Relaxed structures from a DFT study of these cases:
- an O vacancy with added N near the interface of nitrided SiO2 on the polar faces of 4H-SiC
- an O vacancy near the interface of nitrided SiO2 on the polar faces of 4H-SiC

They can include metastable forms and reference structures, such as a clean host or a free molecule. Learned potentials proposed many of the starting structures, and made any amorphous part.

A periodic cell (C83H3N14O61Si122, charge +1), relaxed in r2SCAN:
283
Lattice="11.0972 0 0 -0.4268 11.089 0 -0.4669 -0.38 26.8402" pbc="T T T"
C 7.987 0.699 0.545
C 2.029 2.055 0.718
C 3.288 7.288 0.702
C 0.209 7.947 0.696
C 10.129 2.939 0.8
C 6.344 6.513 0.764
N 5.009 1.373 0.934
C 1.218 5.055 0.868
N 8.378 8.783 0.897
N 5.409 9.563 0.876
N 2.454 10.246 0.949
N 10.547 10.968 0.904
N 7.098 3.604 0.981
N 4.197 4.28 0.981
N 9.252 5.822 1.018
Si 9.731 1.133 1.307
Si 5.03 7.85 1.285
Si 1.997 8.548 1.339
Si 10.049 9.286 1.301
Si 7.106 10.005 1.256
Si 1.581 0.321 1.362
Si 6.684 1.898 1.355
Si 3.76 2.584 1.365
Si 0.766 3.328 1.426
Si 8.779 4.133 1.437
Si 5.845 4.773 1.441
Si 2.948 5.511 1.428
Si 8.052 7.074 1.41
Si 4.143 10.754 1.366
Si -0.155 6.247 1.47
C 9.688 1.129 3.218
C 4.999 7.768 3.208
C 1.999 8.493 3.24
C 10.131 9.235 3.218
C 7.134 10.025 3.193
C 1.584 0.373 3.257
C 6.716 1.851 3.252
C 3.72 2.586 3.267
C 0.752 3.329 3.299
C 8.836 4.083 3.308
C 5.861 4.823 3.312
C 2.889 5.558 3.301
C -0.113 6.282 3.325
C 7.985 7.053 3.288
C 4.148 10.728 3.259
Si 8.843 10.482 3.847
Si 6.282 0.135 3.883
Si 3.294 0.864 3.896
Si 0.305 1.599 3.885
Si 8.413 2.348 3.893
Si 5.433 3.084 3.904
Si 2.462 3.822 3.916
Si 10.553 4.555 3.925
Si 7.562 5.324 3.926
Si 4.59 6.058 3.91
Si 1.599 6.781 3.91
Si 9.696 7.533 3.907
Si 6.705 8.294 3.863
Si 3.717 9.002 3.87
Si 0.728 9.733 3.876
C 6.285 0.133 5.794
C 3.301 0.867 5.797
C 0.308 1.6 5.783
C 8.42 2.344 5.793
C 5.443 3.086 5.801
C 2.461 3.825 5.807
C 10.558 4.561 5.81
C 7.566 5.318 5.813
C 4.591 6.056 5.805
C 1.599 6.783 5.804
C 9.696 7.529 5.797
C 6.702 8.278 5.779
C 3.721 9 5.787
C 0.735 9.728 5.779
C 8.843 10.473 5.76
Si 1.591 0.363 6.394
Si 9.698 1.101 6.391
Si 6.717 1.853 6.421
Si 3.742 2.59 6.42
Si 0.748 3.327 6.405
Si 8.841 4.077 6.408
Si 5.863 4.816 6.428
Si 2.888 5.555 6.417
Si -0.117 6.297 6.406
Si 7.985 7.045 6.417
Si 5.004 7.777 6.422
Si 2.017 8.505 6.421
Si 10.125 9.249 6.406
Si 7.137 9.993 6.409
Si 4.152 10.726 6.421
C 1.598 0.357 8.279
C 9.701 1.095 8.281
C 6.723 1.854 8.328
C 3.755 2.591 8.315
C 0.754 3.329 8.292
C 8.838 4.082 8.292
C 5.862 4.809 8.33
C 2.893 5.553 8.304
C -0.119 6.303 8.287
C 7.987 7.041 8.317
C 5.004 7.769 8.323
C 2.017 8.503 8.325
C 10.125 9.249 8.306
C 7.136 9.989 8.316
C 4.155 10.726 8.336
Si -0.101 -0.121 8.918
Si 8 0.62 8.94
Si 2.05 2.068 8.888
Si 10.114 2.831 8.855
Si 7.143 3.58 8.949
Si 1.177 5.09 8.888
Si 9.281 5.809 8.918
Si 0.301 8.016 8.947
Si 8.419 8.765 8.944
Si 5.026 1.362 8.968
Si 4.156 4.319 8.961
Si 6.282 6.536 8.954
Si 3.298 7.271 8.96
Si 5.431 9.484 8.956
Si 2.44 10.226 8.951
C 10.112 2.829 10.708
C -0.088 -0.12 10.821
C 2.066 2.054 10.755
C 1.178 5.103 10.755
C 9.288 5.816 10.817
C 8.415 8.771 10.848
C 8.017 0.618 10.868
C 5.041 1.362 10.921
C 7.161 3.582 10.878
C 4.158 4.316 10.879
C 6.281 6.525 10.86
C 3.287 7.262 10.874
C 0.285 8.015 10.864
C 5.42 9.471 10.864
C 2.433 10.219 10.863
Si 0.759 3.33 11.146
Si 9.76 1.124 11.395
Si 8.906 4.089 11.386
Si 7.994 7.037 11.445
Si 1.6 0.377 11.489
Si 6.773 1.859 11.493
Si 3.715 2.594 11.489
Si 5.868 4.806 11.514
Si 2.854 5.535 11.502
Si -0.106 6.278 11.484
Si 4.99 7.735 11.508
Si 1.988 8.486 11.491
Si 10.118 9.271 11.482
Si 7.118 9.979 11.479
Si 4.139 10.702 11.475
C 0.756 3.329 12.874
C 9.803 1.137 13.295
C 8.956 4.112 13.285
C 7.995 7.036 13.314
C 3.668 2.59 13.393
C 5.903 4.798 13.444
C 2.829 5.497 13.449
C -0.119 6.258 13.447
C 4.963 7.705 13.435
C 1.949 8.469 13.377
C 10.088 9.312 13.402
C 7.082 9.993 13.377
C 4.074 10.672 13.352
C 1.579 0.393 13.472
C 6.642 1.829 13.627
Si 8.649 2.426 13.745
Si 0.412 1.834 13.889
Si 2.222 3.736 13.904
Si -0.328 4.405 13.891
Si 7.663 5.313 13.943
Si 3.654 8.947 13.943
Si 6.138 0.032 14.02
Si 3.288 0.861 14.011
Si 9.67 7.574 13.97
Si 6.694 8.23 13.996
Si 8.776 10.556 13.969
Si 5.341 3.133 14.096
Si 4.549 5.954 14.094
Si 1.568 6.73 14.105
Si 0.701 9.729 14.078
N 7.628 2.063 14.971
C 0.729 3.29 15.202
O 8.004 5.392 15.544
H 6.713 8.218 15.477
O 3.479 0.932 15.647
O 3.473 8.925 15.563
O 8.48 10.836 15.59
O 4.535 5.669 15.731
N 9.497 7.764 15.677
N 6.054 0.212 15.772
N 5.205 3.062 15.831
N 0.72 9.426 15.82
N 1.628 6.798 15.882
Si 7.667 0.711 16.094
H 0.711 3.263 16.29
Si 2.117 8.445 16.313
Si 4.882 1.399 16.352
Si 8.998 6.303 16.449
O 10.374 5.437 16.724
Si -0.634 8.771 16.708
Si 4.956 4.491 16.801
Si 0.617 6.263 17.211
O 7.799 1.071 17.64
O 6.113 5.165 17.73
O 8.207 6.76 17.745
O 0.016 7.69 17.737
O 2.559 8.461 17.838
O 9.727 9.696 17.803
O 3.869 3.978 17.919
O 4.757 1.492 17.961
Si 6.852 6.369 18.527
O 1.172 5.684 18.636
O 5.935 7.703 18.637
O 0.261 0.666 18.776
Si 3.917 2.619 18.815
O 2.421 2.063 19.006
Si 7.558 0.492 19.153
O 6.013 10.392 19.178
Si 9.964 10.513 19.179
Si 2.45 8.902 19.376
O 2.043 10.467 19.391
O 8.948 -0.12 19.647
Si 1.667 0.775 19.575
Si 5.53 8.899 19.666
O 7.418 5.876 19.95
O 3.947 8.841 19.964
O 7.34 1.799 20.069
O 10.135 6.246 20.115
Si 0.677 6.409 20.05
O 1.416 7.88 20.111
O 4.576 2.807 20.259
O -0.474 9.86 20.546
Si 8.796 5.537 20.739
O 8.906 3.905 20.785
O 6.237 8.526 21.059
O 1.342 0.896 21.166
Si 7.889 2.74 21.288
O 1.185 5.678 21.404
Si 5.124 2.638 21.767
Si 0.154 10.696 21.823
O 6.536 3.429 21.878
O 7.624 10.441 22.087
O 5.468 1.101 22.168
O 8.581 6.084 22.233
O 8.621 1.857 22.437
Si 6.623 9.234 22.443
O 10.504 0.082 22.797
O 3.995 3.132 22.791
O 1.224 9.918 22.766
Si 8.941 0.358 22.969
Si 1.293 5.79 23.011
O 5.345 9.83 23.228
O 2.361 6.919 23.449
O 7.35 8.163 23.363
Si 5.278 0.244 23.529
Si 7.727 6.612 23.478
O 1.825 4.375 23.555
O 6.385 5.725 23.671
O -0.097 6.14 23.745
O 3.706 0.215 23.814
Si 3.181 3.68 24.062
Si 2.015 10.364 24.122
O 8.563 0.021 24.525
O 4.59 7.344 24.725
O 6.099 0.875 24.801
O 4.185 4.71 24.803
Si 5.293 5.883 24.841
O 8.628 6.567 24.802
Si 2.989 7.538 24.795
O 2.55 9.07 24.907
O 1.504 0.144 25.104
O 2.652 2.545 25.087
Si 10.112 6.063 25.096
O -0.054 2.174 25.213
O 8.264 2.365 25.347
Si 7.577 0.87 25.505
O 9.958 4.479 25.462
Si 1.422 1.657 25.677
Si 9.727 2.917 25.819
O 2.515 6.722 26.126
O -0.296 7.146 26.129
O 6.138 5.866 26.215
H 0.792 4.684 26.617

A periodic cell (C83H3N14O61Si122, charge +1), relaxed in HSE06:
283
Lattice="11.0972 0 0 -0.4268 11.089 0 -0.4669 -0.38 26.8402" pbc="T T T"
C 7.99 0.703 0.559
C 2.03 2.064 0.736
C 3.286 7.294 0.708
C 0.202 7.947 0.7
C 10.129 2.941 0.823
C 6.336 6.519 0.77
C 1.211 5.061 0.892
N 8.371 8.789 0.918
N 5.403 9.569 0.898
N 10.542 10.972 0.927
N 5.004 1.379 0.955
N 7.093 3.61 1
N 4.191 4.286 1.004
N 9.244 5.826 1.039
N 2.447 10.251 0.971
Si 9.728 1.136 1.327
Si 5.024 7.856 1.304
Si 10.043 9.289 1.317
Si 7.101 10.011 1.274
Si 1.575 0.327 1.379
Si 6.681 1.903 1.367
Si 3.757 2.591 1.386
Si 0.764 3.333 1.446
Si 2.943 5.519 1.445
Si 8.043 7.079 1.425
Si 1.988 8.552 1.35
Si 4.136 10.76 1.386
Si 8.773 4.137 1.453
Si 5.84 4.78 1.456
Si -0.165 6.251 1.488
C 9.679 1.135 3.235
C 4.987 7.775 3.219
C 1.986 8.499 3.249
C 10.121 9.241 3.232
C 7.124 10.032 3.206
C 1.573 0.381 3.272
C 6.706 1.857 3.262
C 3.707 2.593 3.283
C 0.741 3.335 3.315
C 8.827 4.089 3.322
C 5.851 4.831 3.324
C 2.877 5.567 3.315
C -0.125 6.29 3.341
C 7.974 7.06 3.301
C 4.136 10.735 3.274
Si 6.27 0.142 3.891
Si 3.28 0.871 3.907
Si 0.294 1.606 3.898
Si 8.402 2.354 3.902
Si 5.421 3.091 3.909
Si 2.448 3.832 3.926
Si 10.543 4.562 3.936
Si 7.552 5.331 3.934
Si 4.577 6.066 3.918
Si 1.585 6.789 3.922
Si 9.684 7.541 3.92
Si 6.692 8.301 3.872
Si 3.703 9.007 3.877
Si 0.716 9.741 3.887
Si 8.833 10.488 3.858
C 6.266 0.138 5.795
C 3.279 0.874 5.806
C 0.292 1.608 5.796
C 8.404 2.351 5.8
C 5.423 3.095 5.801
C 2.438 3.836 5.812
C 10.542 4.571 5.818
C 7.55 5.326 5.817
C 4.571 6.065 5.807
C 1.581 6.793 5.813
C 9.681 7.541 5.811
C 6.686 8.284 5.782
C 3.702 9.004 5.786
C 0.719 9.738 5.79
C 8.828 10.481 5.771
Si 1.571 0.37 6.408
Si 9.681 1.11 6.395
Si 6.695 1.861 6.414
Si 3.717 2.602 6.414
Si 0.729 3.337 6.413
Si 8.826 4.087 6.407
Si 5.842 4.826 6.421
Si 2.867 5.565 6.421
Si -0.133 6.306 6.416
Si 7.97 7.053 6.42
Si 4.985 7.785 6.42
Si 2 8.515 6.428
Si 10.111 9.262 6.419
Si 7.118 9.998 6.406
Si 4.13 10.728 6.416
C 1.569 0.366 8.302
C 9.676 1.107 8.291
C 6.689 1.866 8.31
C 3.718 2.606 8.296
C 0.726 3.337 8.304
C 8.818 4.093 8.287
C 5.837 4.825 8.312
C 2.866 5.563 8.304
C -0.138 6.311 8.297
C 7.971 7.049 8.316
C 4.982 7.779 8.315
C 1.996 8.514 8.331
C 10.111 9.266 8.327
C 7.114 9.993 8.308
C 4.125 10.726 8.318
Si -0.128 -0.102 8.939
Si 7.961 0.628 8.907
Si 4.976 1.365 8.931
Si 2.025 2.08 8.897
Si 10.086 2.848 8.853
Si 7.117 3.599 8.924
Si 4.134 4.329 8.947
Si 1.155 5.094 8.899
Si 9.26 5.815 8.926
Si 6.262 6.55 8.941
Si 8.401 8.772 8.941
Si 5.405 9.494 8.946
Si 3.278 7.28 8.957
Si 0.287 8.021 8.957
Si 2.417 10.235 8.965
C 10.071 2.849 10.729
C 7.946 0.632 10.83
C 4.966 1.364 10.823
C 2.034 2.066 10.762
C 7.126 3.603 10.82
C 1.154 5.093 10.767
C 9.266 5.813 10.825
C 6.267 6.548 10.838
C 8.405 8.781 10.837
C 5.402 9.484 10.849
C -0.136 -0.083 10.909
C 4.138 4.329 10.856
C 3.269 7.271 10.863
C 0.272 8.018 10.865
C 2.402 10.233 10.881
Si 0.731 3.324 11.178
Si 9.646 1.157 11.268
Si 6.655 1.887 11.405
Si 8.846 4.094 11.413
Si 7.98 7.048 11.435
Si 1.59 0.408 11.547
Si 3.695 2.605 11.464
Si 5.853 4.83 11.471
Si 2.839 5.542 11.489
Si -0.125 6.272 11.491
Si 4.974 7.749 11.491
Si 1.977 8.493 11.494
Si 10.104 9.26 11.495
Si 7.106 9.984 11.458
Si 4.127 10.724 11.464
C 0.714 3.276 12.905
C 6.639 1.884 13.266
C 8.908 4.074 13.319
C 8.001 7.057 13.3
C 7.119 10.006 13.335
C 3.685 2.614 13.375
C 5.905 4.834 13.383
C 2.826 5.499 13.418
C -0.121 6.227 13.438
C 4.965 7.716 13.41
C 1.969 8.474 13.375
C 10.131 9.268 13.389
C 4.147 10.707 13.353
C 1.608 0.409 13.531
Si 8.302 2.437 13.797
Si 6.266 0.153 13.938
Si 2.221 3.746 13.886
Si -0.357 4.37 13.915
Si 7.657 5.342 13.919
Si 3.682 8.976 13.932
Si 3.361 0.885 14.024
C 9.749 1.131 14.001
Si 0.428 1.843 14.047
Si 5.405 3.143 13.986
Si 9.693 7.54 13.965
Si 6.69 8.252 13.969
Si 8.811 10.397 14.047
Si 4.55 5.959 14.051
Si 1.571 6.721 14.09
Si 0.731 9.723 14.091
N 8.896 1.71 15.187
C 0.817 3.351 15.226
H 6.7 8.239 15.446
O 7.993 5.408 15.524
O 3.481 8.937 15.55
O 3.712 0.985 15.633
N 6.361 0.415 15.667
N 5.457 3.107 15.741
O 4.56 5.655 15.683
N 9.544 7.718 15.669
O 8.467 10.313 15.672
N 0.737 9.405 15.825
N 1.643 6.775 15.86
Si 8.022 0.537 16.145
Si 5.134 1.472 16.297
H 0.836 3.361 16.313
Si 2.135 8.417 16.297
Si 9.022 6.274 16.435
Si 5.045 4.494 16.733
O 10.389 5.4 16.707
Si -0.615 8.744 16.712
Si 0.632 6.228 17.19
O 7.988 0.885 17.693
O 6.145 5.181 17.706
O 8.251 6.739 17.741
O 0.046 7.651 17.723
O 3.95 3.91 17.81
O 2.602 8.398 17.814
O 4.979 1.529 17.905
O 9.813 9.661 17.859
Si 6.901 6.353 18.525
O 1.18 5.64 18.618
Si 4.026 2.573 18.742
O 5.994 7.686 18.66
O 0.303 0.65 18.817
O 2.55 1.952 18.902
Si 7.654 0.402 19.207
O 6.065 10.353 19.226
Si 10.039 10.475 19.23
Si 2.491 8.843 19.349
O 2.08 10.402 19.352
Si 1.749 0.729 19.547
O 9.017 -0.229 19.749
Si 5.57 8.863 19.694
O 7.457 5.83 19.936
Si 0.701 6.37 20.034
O 3.982 8.792 19.951
O 7.426 1.743 20.069
O 10.161 6.21 20.12
O 1.456 7.828 20.084
O 4.605 2.787 20.221
O -0.365 9.841 20.584
Si 8.824 5.507 20.746
O 8.935 3.879 20.811
O 1.465 0.878 21.145
O 6.26 8.504 21.096
Si 7.92 2.705 21.291
O 1.201 5.665 21.406
Si 5.132 2.617 21.738
O 6.552 3.389 21.845
Si 0.236 10.718 21.834
O 5.458 1.084 22.161
O 8.588 6.077 22.228
O 7.676 10.405 22.152
O 8.627 1.838 22.463
Si 6.651 9.214 22.475
O 10.562 0.132 22.768
O 4.01 3.127 22.763
O 1.273 9.944 22.807
Si 8.996 0.352 22.992
Si 1.305 5.779 23.01
O 5.37 9.826 23.236
O 7.353 8.133 23.398
Si 5.311 0.239 23.534
O 1.853 4.368 23.538
Si 7.744 6.587 23.486
O 2.351 6.919 23.465
O 6.41 5.694 23.693
O -0.079 6.113 23.763
O 3.754 0.21 23.878
Si 3.202 3.666 24.043
Si 2.054 10.369 24.167
O 8.64 0.036 24.558
O 4.593 7.319 24.698
O 6.158 0.867 24.785
O 4.206 4.687 24.792
Si 5.302 5.867 24.842
O 8.65 6.544 24.804
Si 2.998 7.528 24.803
O 2.568 9.06 24.934
O 1.534 0.148 25.14
O 2.66 2.546 25.079
Si 10.131 6.054 25.111
O -0.039 2.177 25.239
O 8.284 2.372 25.369
Si 7.618 0.87 25.513
O 9.98 4.479 25.499
Si 1.439 1.666 25.694
Si 9.743 2.919 25.844
O 2.544 6.723 26.146
O 6.113 5.877 26.233
O -0.298 7.143 26.151
H 0.782 4.687 26.643

A periodic cell (C83H3N14O61Si122, net moment 1 μB), relaxed in HSE06:
283
Lattice="11.0972 0 0 -0.4268 11.089 0 -0.4669 -0.38 26.8402" pbc="T T T"
C 7.991 0.703 0.562
C 2.034 2.064 0.731
C 3.29 7.294 0.704
C 0.207 7.946 0.691
C 10.133 2.941 0.82
C 6.338 6.52 0.764
N 5.009 1.381 0.948
C 1.217 5.062 0.885
N 8.376 8.79 0.909
N 5.408 9.569 0.891
N 10.547 10.973 0.919
N 7.098 3.611 0.993
N 4.197 4.287 0.996
N 9.25 5.826 1.029
N 2.453 10.252 0.963
Si 9.732 1.136 1.328
Si 5.028 7.857 1.304
Si 1.994 8.553 1.346
Si 10.048 9.29 1.312
Si 7.106 10.011 1.276
Si 1.58 0.327 1.378
Si 6.684 1.906 1.37
Si 3.763 2.592 1.384
Si 0.768 3.334 1.443
Si 2.948 5.52 1.444
Si 8.048 7.08 1.42
Si 4.141 10.761 1.385
Si 8.778 4.139 1.451
Si 5.845 4.781 1.455
Si -0.159 6.252 1.484
C 9.685 1.137 3.228
C 4.994 7.778 3.214
C 1.993 8.501 3.241
C 10.128 9.242 3.222
C 7.13 10.034 3.2
C 1.58 0.383 3.264
C 6.713 1.86 3.258
C 3.715 2.596 3.275
C 0.748 3.338 3.307
C 8.833 4.092 3.315
C 5.858 4.833 3.317
C 2.884 5.569 3.309
C -0.118 6.292 3.332
C 7.979 7.061 3.292
C 4.143 10.738 3.267
Si 6.278 0.145 3.891
Si 3.288 0.874 3.904
Si 0.302 1.609 3.896
Si 8.409 2.357 3.901
Si 5.429 3.094 3.91
Si 2.456 3.834 3.924
Si 10.549 4.565 3.933
Si 7.558 5.333 3.933
Si 4.585 6.068 3.917
Si 1.592 6.792 3.919
Si 9.69 7.543 3.915
Si 6.699 8.303 3.872
Si 3.71 9.01 3.876
Si 0.723 9.743 3.883
Si 8.84 10.49 3.857
C 6.277 0.144 5.789
C 3.291 0.879 5.795
C 0.301 1.613 5.785
C 8.413 2.356 5.791
C 5.434 3.099 5.796
C 2.449 3.841 5.805
C 10.55 4.575 5.809
C 7.558 5.331 5.81
C 4.581 6.07 5.801
C 1.589 6.797 5.805
C 9.688 7.544 5.799
C 6.695 8.289 5.777
C 3.711 9.01 5.78
C 0.728 9.742 5.779
C 8.837 10.485 5.76
Si 1.582 0.376 6.402
Si 9.691 1.115 6.396
Si 6.708 1.866 6.42
Si 3.729 2.607 6.414
Si 0.737 3.341 6.412
Si 8.834 4.09 6.408
Si 5.853 4.83 6.424
Si 2.877 5.57 6.418
Si -0.127 6.311 6.412
Si 7.979 7.057 6.42
Si 4.995 7.791 6.421
Si 2.008 8.52 6.426
Si 10.118 9.264 6.414
Si 7.129 10.005 6.409
Si 4.142 10.735 6.416
C 1.584 0.372 8.281
C 9.69 1.111 8.274
C 6.706 1.87 8.307
C 3.734 2.612 8.291
C 0.737 3.345 8.291
C 8.828 4.098 8.279
C 5.848 4.83 8.31
C 2.879 5.571 8.295
C -0.132 6.318 8.286
C 7.981 7.055 8.311
C 4.993 7.786 8.311
C 2.006 8.52 8.322
C 10.12 9.269 8.306
C 7.127 10.004 8.302
C 4.14 10.735 8.312
Si -0.116 -0.096 8.934
Si 7.987 0.638 8.932
Si 4.997 1.374 8.937
Si 2.036 2.086 8.886
Si 10.093 2.846 8.862
Si 7.131 3.602 8.932
Si 4.144 4.336 8.947
Si 1.164 5.106 8.887
Si 9.269 5.816 8.927
Si 6.272 6.556 8.942
Si 0.292 8.031 8.95
Si 8.412 8.782 8.937
Si 5.42 9.504 8.946
Si 3.288 7.288 8.956
Si 2.43 10.244 8.954
C 2.046 2.077 10.745
C 10.085 2.846 10.709
C 1.165 5.119 10.746
C -0.11 -0.085 10.839
C 7.988 0.646 10.829
C 4.99 1.376 10.83
C 7.137 3.61 10.822
C 9.272 5.817 10.823
C 6.274 6.556 10.836
C 8.414 8.792 10.829
C 5.413 9.494 10.845
C 4.146 4.339 10.854
C 3.279 7.281 10.861
C 0.279 8.029 10.856
C 2.422 10.239 10.863
Si 0.732 3.345 11.137
Si 9.708 1.158 11.433
Si 6.698 1.886 11.431
Si 8.866 4.081 11.422
Si 7.99 7.06 11.428
Si 7.12 10.011 11.45
Si 1.59 0.406 11.501
Si 3.704 2.612 11.459
Si 5.864 4.833 11.473
Si 2.843 5.551 11.487
Si -0.121 6.288 11.483
Si 4.985 7.761 11.491
Si 1.984 8.505 11.484
Si 10.118 9.291 11.472
Si 4.139 10.736 11.458
C 0.733 3.339 12.86
C 9.732 1.181 13.339
C 6.675 1.898 13.299
C 8.903 4.072 13.324
C 7.998 7.073 13.291
C 7.11 10.023 13.335
C 4.136 10.723 13.347
C 3.685 2.626 13.368
C 5.905 4.842 13.387
C 2.822 5.513 13.423
C -0.13 6.263 13.435
C 4.967 7.731 13.413
C 1.965 8.495 13.368
C 10.112 9.323 13.379
C 1.591 0.428 13.488
Si 6.256 0.174 13.937
Si 0.362 1.854 13.889
Si 8.401 2.383 13.905
Si 2.207 3.749 13.878
Si -0.379 4.392 13.884
Si 7.667 5.344 13.908
Si 3.681 8.993 13.926
Si 8.804 10.562 13.941
Si 3.334 0.901 13.999
Si 5.421 3.138 13.983
Si 9.676 7.593 13.951
Si 6.699 8.275 13.961
Si 4.551 5.968 14.051
Si 1.564 6.743 14.078
Si 0.716 9.753 14.064
C 0.731 3.313 15.173
H 6.716 8.27 15.441
O 7.959 5.467 15.52
O 3.478 8.951 15.547
O 3.641 0.986 15.621
N 8.455 2.229 15.621
O 8.567 10.718 15.581
N 6.295 0.409 15.679
N 5.399 3.104 15.747
O 4.546 5.665 15.689
N 9.504 7.785 15.663
N 0.73 9.437 15.809
N 1.63 6.806 15.857
Si 7.917 0.707 16.211
Si 5.06 1.467 16.285
H 0.711 3.285 16.261
Si 2.123 8.448 16.285
Si 8.989 6.327 16.421
Si 5.018 4.492 16.73
O 10.36 5.455 16.688
Si -0.623 8.785 16.692
Si 0.608 6.266 17.17
O 6.125 5.176 17.705
O 8.221 6.771 17.742
O 0.029 7.691 17.713
O 7.871 0.739 17.791
O 3.931 3.919 17.832
O 2.577 8.45 17.813
O 9.78 9.696 17.834
O 4.904 1.511 17.899
Si 6.886 6.337 18.525
O 1.151 5.659 18.597
O 5.97 7.657 18.727
O 0.282 0.65 18.84
Si 4 2.576 18.751
O 2.517 1.979 18.965
Si 10.018 10.465 19.229
Si 7.616 0.33 19.312
Si 2.457 8.85 19.356
O 6.012 10.306 19.401
O 2.08 10.42 19.401
Si 1.722 0.737 19.581
Si 5.521 8.799 19.783
O 8.581 10.807 19.81
O 7.453 5.778 19.922
Si 0.679 6.368 20.02
O 3.929 8.733 19.995
O 7.425 1.703 20.138
O 10.143 6.191 20.122
O 1.415 7.832 20.076
O 4.623 2.775 20.22
O -0.362 9.814 20.569
Si 8.809 5.493 20.754
O 8.93 3.866 20.872
O 1.412 0.875 21.178
O 6.184 8.411 21.195
Si 7.919 2.683 21.339
O 1.194 5.664 21.391
Si 5.128 2.598 21.741
Si 0.211 10.683 21.837
O 6.548 3.365 21.887
O 5.44 1.063 22.175
O 8.564 6.114 22.217
O 7.602 10.39 22.173
O 8.636 1.811 22.502
Si 6.603 9.184 22.533
O 10.52 0.039 22.778
O 3.994 3.112 22.753
O 1.266 9.927 22.808
Si 8.964 0.308 23.008
Si 1.295 5.775 22.995
O 5.329 9.81 23.292
O 1.845 4.365 23.523
Si 7.735 6.588 23.498
O 2.335 6.917 23.459
O 7.345 8.14 23.469
Si 5.29 0.237 23.558
O 6.404 5.688 23.687
O -0.09 6.104 23.749
O 3.731 0.218 23.893
Si 3.19 3.657 24.031
Si 2.039 10.362 24.169
O 8.614 0.004 24.576
O 4.583 7.309 24.676
O 6.146 0.874 24.797
O 4.199 4.676 24.777
Si 5.292 5.859 24.835
O 8.647 6.514 24.808
Si 2.991 7.522 24.795
O 2.564 9.054 24.931
O 1.517 0.138 25.14
O 2.646 2.541 25.069
Si 10.134 6.041 25.109
O -0.046 2.161 25.231
O 8.285 2.358 25.366
Si 7.608 0.863 25.526
O 9.99 4.465 25.491
Si 1.433 1.658 25.694
Si 9.743 2.908 25.843
O 2.549 6.716 26.14
O -0.294 7.138 26.139
O 6.102 5.877 26.225
H 0.79 4.685 26.636
